Simulation summary

the aqueous cleavage of the Ge-H bond of GeF3-H by HF, 3 further explicit waters, etchant at 1 mol/L, associative path; ωB97M-V/C-PCM//B3LYP-D4 (remark: this method missed its lab check; ωB97M-V's barriers for Ge and SiGe are far above those from measured etch rates); effective activation Gibbs energy at 25 °C (maximum rise above the lowest preceding minimum, reactants included): 83.2 kJ mol⁻¹; log10(k_Eyring/s⁻¹) per bond at 25 °C with 1 mol/L etchant: -1.8
B-N bond-breaking step in wet etching of SiBN (modeled by the B(OH)2-NHSiH3 cluster) by liquid water, associative mechanism in pure water, 3 extra explicit H2O, alternative to the lowest-energy path found; ωB97M-V/SMD//B3LYP-D4 (remark: this method missed its lab check); effective activation Gibbs energy at 25 °C (maximum rise above the lowest preceding minimum, reactants included): 87.6 kJ mol⁻¹
aqueous-phase Si–N bond breaking by H3PO4 in silicon nitride modeled by the Si(OH)3-NHSiF3 cluster, 3 additional explicit waters, etchant concentration 1 mol/L, associative mechanism, alternative to the lowest-energy path located; LC-ωPBE-D3(BJ)/SMD//B3LYP-D4 (remark: this method missed its lab check; ωB97M-V's Si-N barriers are far below those from measured etch rates); effective activation Gibbs energy at 25 °C (maximum rise above the lowest preceding minimum, reactants included): 62.9 kJ mol⁻¹
aqueous cleavage of the Ge-Ge bond of Ge(GeH3)(OH)2-GeH3 (a cluster model of germanium) by water (helped by F⁻), reactants plus 3 explicit H2O, etchant conc. 1 M, direct non-adduct route; ωB97M-V/SMD//B3LYP-D4 (remark: this method missed its lab check; ωB97M-V's barriers for Ge and SiGe are far above those from measured etch rates); effective activation Gibbs energy at 25 °C (maximum rise above the lowest preceding minimum, reactants included): 114.5 kJ mol⁻¹; log10(k_Eyring/s⁻¹) per bond at 25 °C with 1 mol/L etchant: -7.3; Eyring log(k2/M⁻¹ s⁻¹) per bond at 25 °C and infinite dilution: -7.3